First-principles data

DFT-r2SCAN predicts that the (10-10) surface plane of V3Mg2O8 (P63mc) has an electron work function of 4.91 eV.